{"formula": "orthorhombic MoP2 (010) on hexagonal AlN (11-20), lattice match 2", "xc": "r2SCAN+rVV10", "remark": "this method failed a lab check: work of separation", "work of separation W_sep [J m⁻²]": 1.23}
{"formula": "rhombohedral Al2O3 (0001) on hexagonal GaS (0001)", "xc": "r2SCAN+rVV10", "work of separation W_sep [J m⁻²]": 0.383, "shortest interfacial contact distance [Å]": 2.73, "interfacial dipole [eV]": 0.433}
{"formula": "TiO2 (110) (P42/mnm) on hexagonal WSe2 (0001)", "xc": "r2SCAN+rVV10", "work of separation W_sep [J m⁻²]": 0.314, "shortest interfacial contact distance [Å]": 3.07, "interfacial dipole [eV]": 0.448}
{"formula": "Fm-3m Co2FeAl(111) on P-3m1 MgCl2(0001)", "xc": "r2SCAN+rVV10", "remark": "this method failed a lab check: work of separation", "work of separation W_sep [J m⁻²]": 0.291}